Computed values

With HISS, we obtain for a Ga vacancy near the interface of Si3N4 on the polar faces of Al0.25Ga0.75N (3.2 Å into the Al0.25Ga0.75N from interface 1, the metal face, (0001), of Al0.25Ga0.75N against Si3N4) (remark: one site in one model; the same calculation in HSE06 missed its lab check) an E(0/-1) − E<sub>V</sub>, with E<sub>V</sub> of Al<sub>0.25</sub>Ga<sub>0.75</sub>N of 2.07 eV, an E(-1/-2) − E<sub>V</sub>, with E<sub>V</sub> of Al<sub>0.25</sub>Ga<sub>0.75</sub>N of 2.43 eV and an E(-2/-3) − E<sub>V</sub>, with E<sub>V</sub> of Al<sub>0.25</sub>Ga<sub>0.75</sub>N of 2.87 eV.